Lu2ZrO5 [#2] was studied in r²SCAN, where its elastic shear modulus equals 80 GPa and its Young modulus equals 206 GPa.
Within r²SCAN, the (331) face of Hf6Ni16Si7 [#225] (no spin) is found to have a γ_surf of 2.53 J/m².
La2Ni3Zn [#69] was studied in r²SCAN, where its volume per atom equals 20.0 A^3/atom.
brownmillerite Sr2In2O5 [#46] was studied in HSE06 with spin-orbit coupling where it matters, over all directions, where its electron band mass equals 0.33 m_0.
NiCu5 [#164] was studied in r²SCAN, where its volume per atom equals 11.2 A^3/atom.
Within r²SCAN (on a learned potential's structures, which DFT didn't relax again where its forces were small, with any size correction from that potential's own relaxations), Ba2ZnTeO6 [#166] (ion: Cu, by: interstitial, directions: 1) (remark: here with no correction for the supercell's size) is found to have a lowest energy barrier for long-range migration of interstitial Cu of 0.682 eV.
kesterite Cu2ZnSiTe4 was studied in HSE06 with spin-orbit coupling, where its computed bandgap equals 1.04 eV. Measurements on Cu2ZnSiTe4 (stannite, I-42m) find a band gap of 1.47 eV (300 K, direct).
Within r²SCAN+rVV10, Hf6IrMo11O48 [Cm] is found to have a ΔE_f of -2.45 eV atom⁻¹.
Within HSEsol, SrCaYBiO6 [#2] is found to have a computed bandgap of 4.12 eV.
Within r²SCAN, the (001) face of Cu2FeSnSe4 (CFTSe) [#121] is found to have a γ_surf of 0.33 J/m².
Within HSE, B4C [Cm] is found to have a HSE06 hole complexity factor of 1.2, a smallest principal hole effective mass (HSE06) of 0.36 m_0, a HSE06 hole effective mass along the heaviest direction of 1.27 m_0, a smallest HSE06-calculated vertical energy distance from the hole band to the next band near the VB edge of 1.27 eV, an assured hole Fermi surface complexity factor (HSE06) of 1.2 and an assured DOS mass m_d* for holes from HSE06 of 0.62 m_0.
A F interstitial defect in ordered Ge0.25Si0.75O2 [#154] was studied in the study of a defect (r²SCAN, against HSE06's band edges), where its defect formation energy at mid-gap under the most favorable growth conditions equals 1.58 eV.
Within r²SCAN, the (201) face of Ta5Co [#12] is found to have a γ_surf of 2.76 J/m².
epsilon-indium monoselenide was studied in r²SCAN+rVV10, where its mass per unit volume equals 5.47 g cm⁻³, its signed distance to the hull of all other phases (positive above) equals -42 meV per atom and its cohesive energy of the solid equals 3.33 eV atom⁻¹. In experiments on InSe (phase not stated), the density is 5.55 g/cm³.
Within HSE06 (on a learned potential's structures, which DFT didn't relax again where its forces were small, with any size correction from that potential's own relaxations, and in HSE06's lattice), spinel ZnGa2O4 [Fd-3m] is found to have a HSE06 migration barrier of interstitial Cu along the lowest-energy path of 0.202 eV.
A neutral O vacancy in Zn2TiO4 [P4322] was studied in r²SCAN, where its change in total cell magnetization due to one vacancy equals 0.00 μB.
Within r²SCAN+rVV10, CaSn7(SCN)8F8 [#8] is found to have a total magnetic moment per atom of 0.00 μB per atom.
Within r²SCAN, CaMg4Ga2 [#65] is found to have a volume per atom of 22.7 A^3/atom.
Within r²SCAN+rVV10, cubic BaZrO3 [Pm-3m] is found to have an incompressibility of 168 GPa.
The (010) face of SiTe (silicon monotelluride) [#36] was studied in r²SCAN+rVV10, where its semi-local DFT electron affinity (EA) equals 4.05 eV and its IE (semilocal DFT) equals 4.70 eV.
Within RPBE, the (210) surface of ZrCuSi [Pnma] is found to have a non-dissociative H2 adsorption energy with the RPBE functional of -0.20 eV.
inverse trirutile Cr2MoO6 was studied in r²SCAN, where its elongation of the equilibrium crystal shape equals 1.35, its equilibrium crystal shape (ECS) flatness equals 1, its mean surface energy of the equilibrium morphology equals 1.31 J/m², its energy of formation of a 5 nm nanocrystal equals -2.165 eV atom⁻¹ and its proportion of the equilibrium crystal habit covered by {001} faces equals 5 %.
RbAg4In8 [#139] was studied in r²SCAN, where its incompressibility equals 50 GPa.
K3YF6 (potassium hexafluoroyttrate) [#14] was studied in HSE, where its computed lowest direct bandgap equals 8.84 eV.
Sr3AlHO4 [#140] was studied in HSE, where its computed lowest direct bandgap equals 6.06 eV.
Within r²SCAN, In31TaS32 [#8] (remark: the magnetic order is undecided) is found to have a highest magnetic moment on any atom of 0.84 μB, a magnetization of 0.02 T and an energy of the lowest non-ferromagnetic order relative to the ferromagnetic state of 0.0 meV per magnetic atom.
Within HSEsol, CuAu-I ordered In0.5Ga0.5As [#115] is found to have a computed lowest direct bandgap of 0.70 eV, a computed band gap with SOC of 0.58 eV, a mass per unit volume of 5.59 g cm⁻³ and a signed distance to the hull of all other phases (positive above) of 22 meV per atom. When In0.5Ga0.5As (alloy, F-43m) is measured, the band gap is 0.81 eV and the band gap is 0.75 eV.
Within RPBE, the (105) surface of NaSn2S3 [Immm] is found to have a vacuum work function of 4.41 eV.
Within r²SCAN+rVV10, As8Te3 [#166] is found to have a computed bandgap of 0.00 eV.
Within HSE, NaSbP2S6 [#4] is found to have a computed bandgap of 2.97 eV.
Within r²SCAN, Nb4ZnSi [#124] is found to have an elastic shear modulus of 105 GPa and a Young modulus of 266 GPa.
Within r²SCAN, the (001) surface of NiHf2N2 [I4/mmm] is found to have a r2SCAN energy change on adsorption of H2 without dissociation of -0.09 eV.